Simulation summary

Task: estimate the r2SCAN+rVV10 result for a neutral vacant Zr site in InNiZrSe3 [Cmcm, orthorhombic] (cell size N_atoms = 36).
Answer: density of electronic states g(E) within roughly 0.4 eV on either side of the Fermi level 0.574 states/eV per atom

Q: What does DFT-r2SCAN give for Ca6Sn2O [P-3m1]?
A: The unit-cell edge length a is 6.936 Å and the c lattice constant is 5.694 Å.

Q: What does DFT (LDA) give for a neutral vacant Sn site in SnCuScS3 [Cmc21, orthorhombic] (relative to the pure elements, supercell of 36 atoms) (remark: doubtful: it includes the strain energy of another functional's geometry)?
A: The formation energy is 1.4 eV.

Q: What does DFT-r2SCAN give for the GaNbHf2(110) surface [P4/mmm, tetragonal] (7.3 Å thick film)?
A: The average nearest-neighbor distance ⟨dNN⟩ is 2.873 Å, the slab thickness d between the centres of the outermost atoms is 5.236 Å and the minimum atomic pair distance r_min is 2.858 Å.

Task: estimate the AM05 result for the (11-20) surface of LaCo2 [P6/mmm] (5.8 Å film).
Answer: net spin moment 0.7 Bohr magnetons per atom

Q: What does vdW-DF3-opt1 give for the (100) surface of YNi2Al2 [I4/mmm] (7.9 Å film)?
A: The electron work function is 4.2 eV.

Q: What does r2SCAN+D3(BJ) give for a neutral Ag-on-Mg antisite defect (site 2 of 2) in Cd3Ag3Mg2 [P-6m2, hexagonal] (cell size N_atoms = 24) (remark: doubtful)?
A: The density of electronic states g(E) within roughly 0.4 eV on either side of the Fermi level is 0.268 states/eV per atom.

Task: estimate the DFT-PBEsol result for Ir8Ta [I4/mmm, tetragonal].
Answer: enthalpy of formation -0.2 eV/atom